Calculated properties

Compound; Symmetry; Case; Functional; Computed energy gap [eV]
Sc3PdAl3Si2; P-62m; (10-10) surface, 5.7 Å film; DFT (r2SCAN); 0.0